| compound | symmetry | method | formation energy from the elements [eV per atom] |
|---|---|---|---|
| rhombohedral RuSi₄ | No. 166 | DFT-r2SCAN | 0.00 |
| hexagonal Ca₂Sn₃Zn | No. 194 | DFT-r2SCAN | -0.54 |
| monoclinic Ge₂Hf₂SeTe₅ | No. 8 | r2SCAN+rVV10 | -0.67 |
| rhombohedral AgSbSn₃Te₅ | No. 160 | r2SCAN+rVV10 | -0.20 |
| cubic I₆PtRb₂ | No. 225 | r2SCAN+rVV10 | -0.91 |
| orthorhombic AgAsNa₂ | No. 63 | DFT-HSE06 | -0.43 |
| rhombohedral BaO₆SnZr₂ | No. 160 | r2SCAN+rVV10 | -3.17 |
| cubic Ba₂O₆TeTl | No. 225 | DFT-PBEsol | -1.86 |
| cubic AlBe₃Pd₄ | No. 229 | DFT-r2SCAN | -0.61 |
| In7N | P-4m2 | r2SCAN+rVV10 | 0.02 |
| tetragonal BeP | No. 139 | DFT-r2SCAN | -0.27 |
| Li2In2GeSe6 | Cc | r2SCAN+rVV10 | -0.82 |
| K4TiSiS6 | Cm | DFT-r2SCAN | -1.45 |
| BaRh4Sn6 | P-6m2 | DFT-r2SCAN | -0.50 |
| trigonal Pt₃S₁₂Ti₂Zr | No. 162 | r2SCAN+rVV10 | -1.02 |
| rhombohedral AgNb₂O₆Rb | No. 160 | DFT-r2SCAN | -2.37 |
| tetragonal BaNi₂Sb₂ | No. 139 | DFT-PBEsol | -0.56 |
| tetragonal MgSiSr | No. 129 | DFT-r2SCAN | -0.48 |
| Li7Ba2Au | Amm2 | DFT-PBEsol | -0.09 |
| trigonal Al₂Na₂O₇Sb₂ | No. 164 | r2SCAN+rVV10 | -2.28 |
| tetragonal SbSi₂TeZr₂ | No. 99 | DFT-r2SCAN | -0.73 |
| BiInS3 | R3m | optB86b-vdW | -0.46 |
| LiScTe2 | P3m1 | r2SCAN+rVV10 | -1.34 |
| hexagonal Li₂Se₂ | No. 194 | DFT-r2SCAN | -1.01 |